Simulation summary

adsorbed CHC(C)C on Ni(111); rev-vdW-DF2; Bader charge on the adsorbate (net): -1.06 e; ΔΦ (after minus before adsorption) at one adsorbate per 0.85 nm²: -0.05 eV; wavenumber of the stiffest harmonic adsorbate mode: 2982 cm-1
SiH3SiHSiH3 on the Ni/Si-terminated (111) facet of NiSi after preadsorption of 1.9 Cp rings per nm², supercell area of 1.54 nm²; rev-vdW-DF2; Bader charge on the adsorbate (net): -0.15 e; Δφ on adsorption: 0.37 eV; wavenumber of the stiffest harmonic adsorbate mode: 2142 cm-1
Ir(cyclo[C(CHCH3)CHCHCHCH])(cod) adsorbed on Al/Ir-terminated IrAl(110), cod: 1,5-cyclooctadiene; rev-vdW-DF2; Bader charge on the adsorbate (net): -1.42 e; ΔΦ (after minus before adsorption) at one adsorbate per 1.79 nm²: -0.88 eV; wavenumber of the stiffest harmonic adsorbate mode: 3050 cm-1
SiHCl3 on 2×1-reconstructed Si0.5Ge0.5(100) with both atoms of each dimer capped by one Cl, intact molecule, surface coverage 0.82 nm^-2; r2SCAN+rVV10 (remark: one random arrangement of the alloy); Bader charge on the adsorbate (net, positive for electron loss): 0.00 e; ΔE_vac on adsorption: 0.23 eV
adsorbed Al(CH3)3I on Mo(110); rev-vdW-DF2 (remark: an adsorbate has partly split; a pose with a barely broken bond is lower; some starts fell apart, so it may be short-lived); Bader charge on the adsorbate (net): -0.57 e; ΔΦ (after minus before adsorption) at one adsorbate per 1.12 nm²: -0.66 eV; wavenumber of the stiffest harmonic adsorbate mode: 3015 cm-1
Si2Cl6 on the siloxane-terminated α-quartz SiO2(0001) surface, intact molecule, surface coverage 0.70 nm^-2; r2SCAN+rVV10; Bader charge on the adsorbate (net, positive for electron loss): 0.02 e; ΔE_vac on adsorption: 0.03 eV
ZrCl4 on Ir(111) precovered with 0.25 ML O in fcc sites, (2×2) cell, intact molecule, surface coverage 0.98 nm^-2; r2SCAN+rVV10; Bader charge on the adsorbate (net, positive for electron loss): 0.17 e; ΔΦ: 0.28 eV
XeF2 adsorbed on bare α-Al2O3(0001), coverage 0.73 per nm², intact; r2SCAN+rVV10 (remark: at best metastable, as a reacted form is lower in r2SCAN+rVV10); Bader charge on the adsorbate (net, positive for electron loss): -0.10 e; ΔE_vac on adsorption: -0.02 eV